Simulation summary

LAK gives Ru3Ta (space group #194) (remark: doubtful: it includes the strain energy of another functional's geometry) an energy of formation of -0.17 eV per atom. DFT-HSE06 gives HfTiMoCu (space group P4mm) an energy of formation of -0.08 eV per atom. SG4 predicts that Ta5TiC3 (space group #146) has an energy of formation of -0.67 eV per atom. DFT-PBEsol gives BaC2N2Se2 (space group #15) an energy of formation of -0.31 eV per atom. optB86b-vdW gives HfLi2RbCsSe4 (space group #3) (remark: doubtful: it includes the strain energy of another functional's geometry) an energy of formation of -1.35 eV per atom. r²SCAN+rVV10 predicts that Ga2Te2S3 (space group #12) has an energy of formation of -0.42 eV per atom. PET-OMat-S (machine-learned potential) predicts that CuBa2 (space group #38) has an energy of formation of 0.06 eV per atom. BEEF-vdW gives Hf2SiAs3 (space group #115) an energy of formation of -0.67 eV per atom.